First-principles data

gas-phase reaction Zr(CF3)Cl3 → ZrCl3 + CF3; ωB97M-V//PBE0-D3(BJ) (remark: not checked against measurements); bond-breaking enthalpy at 298 K: 271.6 kJ mol⁻¹; ΔG (298 K, 1 bar): 221 kJ mol⁻¹; ΔG (500 K, 1 bar): 185 kJ mol⁻¹; ΔG (700 K, 1 bar): 149 kJ mol⁻¹
gas-phase reaction SnH3Et → SnH2Et + H; CCSD(T)//PBE0-D3(BJ); bond-breaking enthalpy at 298 K: 319.7 kJ mol⁻¹